Computed values

crystal; system; theory; remark; continuum solvation part of the Gibbs energy barrier at 25 °C [kJ/mol]; zero-point part of the Gibbs energy barrier at 25 °C [kJ/mol]; thermal enthalpy part of the Gibbs energy barrier at 25 °C [kJ/mol]; entropic (-TΔS) part of the Gibbs energy barrier at 25 °C [kJ/mol]
In–As bond oxidation in In(OH)2(H2O)-AsH2 (InAs cluster model) by aqueous H2O2; 3 more waters included explicitly, 1 mol dm⁻³ etchant, oxidation proceeds stepwise; ωB97M-V/SMD//B3LYP-D4; "this method missed its lab check; probably too high, as this functional overestimates saddles with a long O-O bond; the metal has fewer neighbors than in many solids, so may react far more easily than its film; the metal may hold too few waters; ωB97M-V's barriers on metals are below measured ones"; -36.7; -12.6; 5.2; -10.6